TlTi2Te4 (C2/m)
functional: r2SCAN+rVV10
atomic volume: 31.1 Å³/atom

RhNb₃S₆ (P1̄, no. 2)
functional: r²SCAN
atomic volume: 17.9 Å³/atom